Calculated properties

When a neutral Ga vacancy (site 3 of 8) in Ga8TeSe5S2 (space group P1) (32-atom cell, from the pure elements) is calculated with rVV10 (remark: doubtful), the ΔE_f is 2.12 eV.

When a neutral vacant lutetium site (Va(Lu)) in hexagonal KLuO₂ (potassium lutetium oxide) (space group #194) (32-atom simulation cell, with respect to the elemental phases) is calculated with DFT-HSE06 (remark: doubtful: it includes the strain energy of another functional's geometry), the ΔE_f is 13.72 eV.

When a neutral In interstitial in In5GaAl2As8 (space group Pm) (32-atom cell, from the pure elements) is calculated with DFT (LDA) (remark: doubtful: it includes the strain energy of another functional's geometry), the ΔE_f is 1.64 eV.

When a neutral vacant phosphorus site (Va(P)) (site 1 of 3) in rhombohedral Al₄B₃P₃As₄ (space group #160) (56-atom simulation cell, with respect to the elemental phases) is calculated with DFT-PBEsol (remark: doubtful), the ΔE_f is 3.20 eV.

When a neutral Sb vacancy (next to 2 Ga and 2 In) in InGa3AlSb5 (space group P1) (30-atom cell, from the pure elements) is calculated with TM (remark: doubtful: it includes the strain energy of another functional's geometry), the ΔE_f is 2.18 eV.

We ran DFT-HSE06 on a neutral indium-on-bismuth antisite (In(Bi)) in tetragonal intermetallic CaIn₂Bi (space group #123) (32-atom simulation cell, with respect to the elemental phases) (remark: doubtful: it includes the strain energy of another functional's geometry) and found that its ΔE_f is 0.42 eV.

We ran OFR2 on neutral oxygen at an interstitial site (Oᵢ) in tetragonal Cu₉Al₂Ge (copper aluminum germanide) (space group #123) (48-atom simulation cell, with respect to the elemental phases) (remark: doubtful: it includes the strain energy of another functional's geometry) and found that its ΔE_f is -0.88 eV.

When a neutral tellurium-on-sulfur antisite (Te(S)) (site 1 of 3) in trigonal Ga₄TeS₃ (space group #156) (32-atom simulation cell, with respect to the elemental phases) is calculated with BEEF-vdW (remark: doubtful: it includes the strain energy of another functional's geometry), the ΔE_f is 1.08 eV.

When a neutral vacant indium site (Va(In)) (site 2 of 2) in monoclinic In₃GaSb₄ (indium gallium antimonide) (space group #5) (24-atom simulation cell, with respect to the elemental phases) is calculated with DFT-PBEsol, the ΔE_f is 0.83 eV.

When a neutral gallium-on-indium antisite (Ga(In)) (next to 9 In and 2 Sn) in monoclinic intermetallic In₆GaSn₂ (space group #12) (27-atom simulation cell, with respect to the elemental phases) is calculated with DFT-PBEsol, the ΔE_f is 0.15 eV.

We ran DFT-r2SCAN on a neutral gold-on-indium antisite (Au(In)) (site 4 of 4) in orthorhombic intermetallic Au₇AgIn₆Sn₂ (space group #25) (32-atom simulation cell, with respect to the elemental phases) and found that its ΔE_f is 0.66 eV.

When a neutral vacant francium site (Va(Fr)) in orthorhombic FrGaP (francium gallium phosphide) (space group #71) (30-atom simulation cell, with respect to the elemental phases) is calculated with DFT-HSE06 (remark: doubtful: it includes the strain energy of another functional's geometry), the ΔE_f is 1.55 eV.

We ran DFT (LDA) on a neutral indium-on-gallium antisite (In(Ga)) (site 4 of 4) in orthorhombic InGa₇P₈ (indium gallium phosphide) (space group #38) (32-atom simulation cell, with respect to the elemental phases) (remark: doubtful: it includes the strain energy of another functional's geometry) and found that its ΔE_f is 0.53 eV.

We ran PET-OMAD-S (machine-learned potential) on a neutral vacant titanium site (Va(Ti)) (10-fold site) in rhombohedral Ti₂PtNiSi₂ (titanium platinum nickel silicide) (space group #160) (24-atom simulation cell, with respect to the elemental phases) and found that its ΔE_f is 4.09 eV.

We ran DFT-HSE06 on a neutral B interstitial in Mn3Fe3Ge2 (space group P-6m2) (24-atom cell, from the pure elements) (remark: doubtful: it includes the strain energy of another functional's geometry) and found that its ΔE_f is 1.03 eV.

We ran DFT (LDA) on a neutral antimony-on-gallium antisite (Sb(Ga)) (site 4 of 5) in monoclinic InGa₅AlSb₇ (indium gallium aluminum antimonide) (space group #8) (28-atom simulation cell, with respect to the elemental phases) (remark: doubtful: it includes the strain energy of another functional's geometry) and found that its ΔE_f is 1.53 eV.